In₃NAsSb (Cm), Cm order with 56% unlike pairs / HSE06 (remark: doubtful: it includes the strain energy of another functional's geometry) / energy relative to the Cm order with 33% unlike pairs -46.22 meV/atom
Zn₂HgMg₃S₆ (P1), P1 order with 50% unlike pairs / WC (remark: doubtful: it includes the strain energy of another functional's geometry) / energy relative to the Cm order with 33% unlike pairs -2.030 meV/atom